Formula & Space group & System & Method & Remark & Result \\
\hline
the reaction CH2CNCH* + O* → CH2CNC* + OH* on Ir(111) & - & - & optB88-vdW//rev-vdW-DF2 & the same calculation in rev-vdW-DF2 missed its lab check & activation barrier from the separately adsorbed reactants 1.58 eV \\
Zn substituting for one Ti atom at a depth of 1.0 Å in Si-terminated C54 TiSi$_{2}$(111) & - & axes a < b < c & rev-vdW-DF2 & this method missed its lab check on pure metals; the clean surface is partly reconstructed & substitution energy (Zn taken from solid Zn, Ti returned to solid Ti) 2.14 eV; segregation energy (from the like site 4.7 Å deep, negative if this site is favored) -1.28 eV \\
hexagonal NbSi$_{2}$ & P6$_{2}$22 & random substitution of niobium by silicon, 5.8 per 100 lattice sites, or 17% of the Nb sites & PBEsol & many defects may have changed form on relaxing & root-mean-square displacement of the atoms from their lattice sites 0.24 Å; largest principal strain against the perfect crystal at equal volume (in any cell, uncertain by up to 2 points) 1.0 % \\
Rh(CH3C(O)CHC(CH2)O)(CO)2 adsorbed on Si-terminated MnP-type RhSi(011) (axes b < a < c) & - & - & rev-vdW-DF2 & - & net Bader charge on the adsorbate -1.65 e; work function change on adsorption (one adsorbate per 1.58 nm²) -0.09 eV; highest harmonic wavenumber of the adsorbate 3091 cm-1 \\
monoclinic InGaZnO$_{4}$ & P2/m & N substitutional on O, Ga and Zn ordered in rows, charge 0, spin 1/2, on the O site with 2 Ga and 2 Zn at a mean 2.03 Å, about Cs symmetry, nucleus: N with 2 Ga at 1.92 Å and 1 Zn at 1.98 Å, part of the defect and with the most spin & HSE06 & - & principal ¹⁴N hyperfine value (smallest in size) -7.99 MHz; principal ¹⁴N hyperfine value (middle in size) -8.01 MHz; principal ¹⁴N hyperfine value (largest in size) 109 MHz; core-polarization part of the isotropic ¹⁴N hyperfine coupling -40.0 MHz \\
SiHCl(a) → SiCl(a) + H(a) on NiSi(111)-Ni/Si & - & - & optB88-vdW//rev-vdW-DF2 & the same calculation in rev-vdW-DF2 missed its lab check; the saddle is mainly another motion than the bond's breaking & activation barrier from the adsorbed reactant 0.32 eV \\
an extra In atom in organosilicate glass (SiCOH) with two methyl groups to three Si & - & mean over cells' lowest sites & r2SCAN+rVV10 on r2SCAN geometries & not checked against measurements; the glass is a bond-switching model & transition level above valence band (+1/0) 4.51 eV \\
amorphous Si$_{3}$N$_{4}$, surface groups: 4.3 NH$_{2}$/nm² + 4.3 NH/nm² & - & trichloro(cyclopentadienyl)hafnium adsorbed on a full inhibitor layer of acetic acid (bound by AcOH + NH2* → C2H3O2* + NH3; 4.3 per nm²), less one molecule per cell,, 1.16 nm² cell & transition-state theory on r2SCAN+rVV10 & not checked against measurements; one patch of a glass that a learned potential made; the slab has a lower form; with estimated vibrations & Arrhenius activation energy of molecular desorption (250 °C) 1.46 eV; log10 of the prefactor of molecular desorption in s⁻¹ (250 °C) 19.6; log10 of the rate constant of molecular desorption in s⁻¹ (150 °C) 2.1; log10 of the rate constant of molecular desorption in s⁻¹ (250 °C) 5.4; log10 of the rate constant of molecular desorption in s⁻¹ (350 °C) 7.7 \\
aqueous cleavage of the B-N bond of B(NH2)(OH)-NHB(NH2)2 (a cluster model of boron nitride) by HF2⁻ & - & 3 further explicit waters, etchant at 1 mol/L, associative path & PBE0-D3(BJ)/SMD//B3LYP-D4 & this method missed its lab check; the change with temperature is unreliable & log10 of the Eyring rate per bond in s⁻¹ (80 °C, 1 mol/L of etchant) 2.9 \\
aqueous oxidation of the Ge-Si bond of GeH2(SiH3)-SiH3 (a cluster model of SiGe) by peracetic acid with HF & - & 3 further explicit waters, etchant at 1 mol/L, its parts already together, one-step oxidation & ωB97M-V/C-PCM//B3LYP-D4 & this method missed its lab check; the change with temperature is unreliable; ωB97M-V's barriers for Ge and SiGe are far above those from measured etch rates & log10 of the Eyring rate per bond in s⁻¹ (80 °C, 1 mol/L of preassociated etchant) -5.9 \\
reaction Ru(Me-amd)2(CO)2(g) + 2 N2H4(g) → Ru(s) + 8 HCN(g) + 2 CO(g) + 9 H2(g) & - & Me-amd: N,N'-dimethylacetamidinate & ωB97M(2) with measured sublimation enthalpies & the same calculation in ωB97M-V missed its lab check & reaction enthalpy at 298 K 10.09 eV \\
free-standing (011) slab of polar orthorhombic (Pca21) Hf$_{0.5}$Zr$_{0.5}$O$_{2}$ with 8 cation layers & - & polar axis c, Hf and Zr in alternate planes, with 2 H2O taken up on each face per 37 Å² cell & r2SCAN+rVV10 & not checked against measurements; it may have no barrier to the lower form; only metastable & mean bond length in cation layer 1 (counted from the polarization's positive face) 2.113 Å; mean bond length in cation layer 2 (counted from the polarization's positive face) 2.145 Å; mean bond length in cation layer 3 (counted from the polarization's positive face) 2.118 Å; mean bond length in cation layer 4 (counted from the polarization's positive face) 2.126 Å; mean bond length in cation layer 5 (counted from the polarization's positive face) 2.119 Å; mean bond length in cation layer 6 (counted from the polarization's positive face) 2.131 Å \\
CuCl + SiH$_{2}$Cl$_{2}$ → CuH(SiHCl$_{2}$)Cl (gas phase, oxidative addition) & - & - & transition-state theory with Eckart tunneling on CCSD(T)//ωB97X-D3(BJ) & the same calculation in ωB97M-V missed its lab check on rates; part of the path wasn't followed, so the barrier may be higher; needs a change of spin, so may be far slower; may be far slower at low pressure; a path in another spin may be far faster; its basis overbinds saddles with such heavy atoms, so the barrier is probably too low & log10 of the rate constant in cm³ molecule⁻¹ s⁻¹ (100 °C, triplet path, high-pressure limit) -50.4; log10 of the rate constant in cm³ molecule⁻¹ s⁻¹ (200 °C, triplet path, high-pressure limit) -42.6; log10 of the rate constant in cm³ molecule⁻¹ s⁻¹ (300 °C, triplet path, high-pressure limit) -37.4; log10 of the rate constant in cm³ molecule⁻¹ s⁻¹ (400 °C, triplet path, high-pressure limit) -33.8 \\
aqueous cleavage of the Sn-O bond of Sn(OH)3-OSn(OH)2CH3 (a cluster model of a tin-oxo resist) by H2O2 (keeping its O-O bond) & - & 3 further explicit waters, etchant at 1 mol/L, a path on which the metal first binds the new group & LC-ωPBE-D3(BJ)/SMD//B3LYP-D4 & this method missed its lab check; the change with temperature is unreliable; rough, as its top isn't a saddle; the metal has fewer neighbors than in many solids, so may react far more easily than its film; the metal may hold too few waters; ωB97M-V's barriers on metals are below measured ones; forms with a further bridge, which can be much lower, were left out & log10 of the Eyring rate per bond in s⁻¹ (80 °C, 1 mol/L of etchant) 4.9 \\
Si$_{2}$Cl$_{6}$* → SiCl$_{2}$SiCl$_{3}$* + Cl* on the Si-terminated Mo$_{3}$Si(110) surface & - & - & rev-vdW-DF2 & not checked against measurements & reaction energy (each species adsorbed separately) -1.39 eV \\
PF$_{3}$ overlayer on the Si-terminated (011) face of IrSi (b < a < c axis setting) & - & 1.57 nm² cell & rev-vdW-DF2 & not checked against measurements; the surface itself rearranges; at best metastable in rev-vdW-DF2; a forced packing, past saturation & mean adsorption energy per adsorbate (negative if bound) (6.4 per nm²) -0.60 eV \\